Calculated properties

* HgZn3Se2Te2 (P3m1), +3% (0001) biaxial strain, out-of-plane dimension fixed: HSE06+D3(BJ) calculated E_gap 0.42 eV
* In2PI (R3m), at a pressure of 2 GPa: HSE06@PBE calculated E_gap 0.88 eV